DFT results

Compound, Case, Functional, Remark, Result
surface reaction AlH(CH₃)₂(ads) → Al(CH₃)₂(ads) + H(ads) on Al/Co-terminated CoAl(110) initially covered with CH₃ at 6.6 per nm², supercell area of 0.91 nm², rev-vdW-DF2, "this method missed its lab check on clean surfaces' barriers; the layer rearranges into a higher form than its reference, and a lower one may exist", reaction barrier measured from the adsorbed reactant 0.13 eV
"SiH₃SiH₂ adsorbate on RuSi(110) in the CsCl structure, terminated by both Ru and Si, carrying 12.3 preadsorbed F per nm²", supercell area of 0.97 nm², rev-vdW-DF2, the surface itself rearranges; the layer rearranges into a lower form than its reference; a pose with a barely broken bond is lower; an adsorbate has partly split; an adsorbed state may be short-lived; the layer has a lower arrangement that the search missed; may include a further rebuilding of the surface, shortest adsorbate-to-substrate Si–Ru bond distance 2.43 Å; shortest bond from adsorbate Si to surface Si 2.89 Å; shortest adsorbate-to-substrate H–Ru bond distance 1.74 Å; max. Si-H bond length (adsorbate) 1.69 Å; d(Si–Si) in the adsorbate 2.84 Å